First-principles data

[r2SCAN ΔSCF] a-InGaZnO₄ (cooling rate 270 K/ps), Ga atom (neighbours O at 1.85, 1.86, 1.86 and 1.89 Å; nearest metal In at 2.98 Å; 3.29 Å from the defect) at an O vacancy (charge +2; the missing O was bonded to 3 In and 1 Zn; nearest metals In at 1.8 Å, Zn at 2.2 Å, In at 2.4 Å, In at 2.6 Å and Zn at 3.3 Å) (remark: not checked against measurements; a learned potential made the glass; includes a lasting rearrangement of the glass; without the cell's charged background, about 0.2 eV higher per unit of positive charge): ΔBE(Ga 2p) relative to the Ga mean in the defect-free film = 0.54 eV